First-principles data

SevenNet-0 (machine-learned potential) run on ScGaO3 (Pm-3m) finished: ΔHf = -1.51 eV/atom
PBE run on BiSb (P21/m), -2% uniaxial strain along [001] (remark: doubtful) finished: strain energy per atom = 3.480 meV atom⁻¹
GLLB-SC run on ZnSO4 (zinc(II) sulfate) (I-4) finished: calculated bandgap energy = 7.94 eV
PBE+U run on Rb2V5O13 (I4mm) finished: unit cell dimension a = 7.977 Å, c-axis lattice parameter = 11.52 Å
MACE-MPA-0 (machine-learned potential) run on Sc2O2Se (I4/mmm) finished: V/N = 14.9 Å^3/atom
PBE run on CdZn2S3 (P3m1), +1.6% biaxial (0001) strain at constant perpendicular cell length finished: hole effective mass mh* harmonically averaged over directions = 0.455 m0
PBE run on HfVS4, sheet, +2% biaxial strain in its plane finished: N(E) within ~0.2 eV of EF = 0.515 states/eV per atom, spin polarisation near the Fermi level = 98.05 %, highest spin magnetic moment among all atomic sites = 1.083 Bohr magnetons, strain energy per atom = 6.991 meV atom⁻¹, mean normal membrane stress (tension positive) = 1.645 N/m
PBE run on MnRuCo2Pt2Ni2 (P4/mmm), -1.2% biaxial strain parallel to (001) finished: V/N = 12.8 Å^3/atom
PBE run on Ge2SSe, sheet (remark: doubtful: it relaxed to a cell whose proportions differ from the given one's by over 8%) finished: minimum optical phonon frequency ω_min at the Γ point (imaginary modes negative) = 72.93 cm-1
PBEsol run on coloradoite (mercury(II) telluride) finished: unit cell dimension a = 6.510 Å, mass density = 7.900 g/cm^3, average nearest-neighbor distance = 2.819 Å, d_min(Te–first shell) = 2.819 Å, longest Te bond length in the first coordination shell = 2.819 Å [measured: a = 6.48 Å (zincblende), density 8.17 g/cm³]
PW91 run on Pt4GeSi3 (R3m) finished: N(E) within ~0.2 eV of EF = 0.214 states/eV per atom
PET-MAD-S 1.6 (machine-learned potential) run on Si8Ge7C (F-43m), +2% biaxial (001) strain at constant perpendicular cell length finished: strain energy per atom = 9.476 meV atom⁻¹, half-trace of the in-plane stress tensor (compression negative) = 3.686 GPa
PBEsol run on Sn5SiGe6 (P3m1), -2% biaxial strain parallel to (11-20) (remark: doubtful) finished: strain energy per atom = 8.351 meV atom⁻¹
PBE run on Sr2RuSnO6 (C2/m), +0.5% [100] uniaxial strain finished: N(E) within ~0.2 eV of EF = 0.481 states/eV per atom, spin polarisation near the Fermi level = -99.89 %, highest spin magnetic moment among all atomic sites = 1.450 Bohr magnetons
PET-OMat-S (machine-learned potential) run on Ni3In2PBr (R3m) finished: ΔHf = -0.24 eV/atom
PET-OMat-S (machine-learned potential) run on VReIr6 (P-6m2), -1.5% biaxial strain parallel to (10-10) finished: strain energy per atom = 15.74 meV atom⁻¹, half-trace of the in-plane stress tensor (compression negative) = -11.95 GPa